## rubidium lithium uranium sulfide RbLi3U4S12 in #204
DFT-r2SCAN results
theoretical direct gap Eg^dir: 1.24 eV
theoretical energy gap including spin-orbit interaction: 0.89 eV

## C3H6N2O2S in #14
DFT-HSE06 results
theoretical direct gap Eg^dir: 5.24 eV
theoretical energy gap including spin-orbit interaction: 5.20 eV